DFT results

At the PW6B95-D3(BJ)//ωB97X-D3(BJ) level, an intermediate of the gas-phase ligand exchange Pt(acac)2 + Si2H6 → PtH(acac) + CH3C(O)CHC(CH3)OSiH2SiH3 (singlet, whose only reacting bonds are the old Pt-O and the new Pt-H; acac: acetylacetonate) (remark: not checked against measurements) shows an enthalpy at 298 K with respect to the infinitely separated reactants of -36.1 kJ/mol.